PRuSr (P4/nmm, tetragonal) by PBEsol => ΔHf -0.88 eV atom⁻¹
La2SnSe4 (C2/m) by PBEsol => ΔHf -1.45 eV atom⁻¹
Ag5Cu (P-3m1, trigonal) by r²SCAN => ΔHf 0.06 eV atom⁻¹
Li2MgN2Zn (R3m, rhombohedral) by optB88-vdW => ΔHf -0.79 eV atom⁻¹
Hf2S3Se (Pm) by r²SCAN (remark: doubtful: it includes the strain energy of another functional's geometry) => ΔHf -1.76 eV atom⁻¹
CdCu2Se2SiTe2 (C2, monoclinic) by LDA (remark: doubtful: it includes the strain energy of another functional's geometry) => ΔHf -0.22 eV atom⁻¹
Al5Co4Ru (P4/mmm, tetragonal) by SOGGA => ΔHf -0.61 eV atom⁻¹
AuPd (P-6m2, hexagonal) by RPA@r2SCAN (remark: doubtful: it includes the strain energy of another functional's geometry) => ΔHf -0.05 eV atom⁻¹
CaLu2O6Sn (R3, rhombohedral) by WC (remark: doubtful: it includes the strain energy of another functional's geometry) => ΔHf -2.93 eV atom⁻¹
HfAlSi (P3212) by LDA (remark: doubtful: it includes the strain energy of another functional's geometry) => ΔHf -0.32 eV atom⁻¹
Br2ISc (P6_3/mmc, hexagonal) by TPSS (remark: doubtful: it includes the strain energy of another functional's geometry) => ΔHf -1.24 eV atom⁻¹
AlAu4Sc (F-43m, cubic) by WC => ΔHf -0.23 eV atom⁻¹
LiIn3Mn4Sn4 (I4mm) by HSE06 => ΔHf -0.07 eV atom⁻¹
S2Se4TiZr2 (P-3m1, trigonal) by rVV10 => ΔHf -1.31 eV atom⁻¹
Pt2Ta (Cmcm, orthorhombic) by r2SCAN+SOC => ΔHf -0.79 eV atom⁻¹
CeOsSi3 (I4mm, tetragonal) by PBEsol => ΔHf -0.68 eV atom⁻¹
LaLuIr4B4N2 (Cmmm) by r2SCAN-L => ΔHf -0.93 eV atom⁻¹
CsCd4As3 (P4/mmm) by PBEsol => ΔHf -0.22 eV atom⁻¹
CdMg2S5Zn2 (I-4m2, tetragonal) by PBEsol => ΔHf -1.02 eV atom⁻¹
NaAu3ZrTe4 (P-43m) by SevenNet-l3i5 (machine-learned potential) => ΔHf -0.53 eV atom⁻¹
GeMoSi5Ti2 (C2, monoclinic) by PBEsol => ΔHf -0.61 eV atom⁻¹
CuSnY (P6_3mc, hexagonal) by r²SCAN => ΔHf -0.69 eV atom⁻¹
strontium hexafluorogermanate (R-3m, rhombohedral) by r²SCAN => ΔHf -3.33 eV atom⁻¹
MgSb2Sr2 (P-3m1, trigonal) by HSE06 => ΔHf -0.78 eV atom⁻¹